Computed values

formula, space group, system, method, remark, result
AlCrSe3, Pnma, T = 300 K, r2SCAN, -, lattice thermal conductivity κ_L in the a direction 6.4 W m-1 K-1; κ_L along b 24 W m-1 K-1; phonon thermal conductivity parallel to c 6.6 W m-1 K-1
lutetium titanate, C2/m, electrons, r2SCAN + spin-orbit coupling, "The electrons are so heavy that they may hop rather than move in bands, which the calculation assumes", 600 K Seebeck coefficient when doped to 1e+18 carriers per cubic centimeter -846 uV/K; 600 K Seebeck coefficient when doped to 1e+19 carriers per cubic centimeter -648 uV/K; 600 K Seebeck coefficient when doped to 1e+20 carriers per cubic centimeter -450 uV/K; 600 K Seebeck coefficient when doped to 1e+21 carriers per cubic centimeter -252 uV/K
indium tantalate, C2/m, electrons, r2SCAN + spin-orbit coupling, -, 900 K Seebeck coefficient when doped to 1e+18 carriers per cubic centimeter -611 uV/K; 900 K Seebeck coefficient when doped to 1e+19 carriers per cubic centimeter -414 uV/K; 900 K Seebeck coefficient when doped to 1e+20 carriers per cubic centimeter -226 uV/K; 900 K Seebeck coefficient when doped to 1e+21 carriers per cubic centimeter -97 uV/K
AgIn3P2Se2, P-4m2, T = 300 K, r2SCAN+rVV10, -, cubic-to-harmonic force ratio in percent at classical thermal displacements 20; 100 × τ_4ph⁻¹/τ_total⁻¹ for heat-carrying modes 35; percentage contribution of tunneling to thermal conductivity 6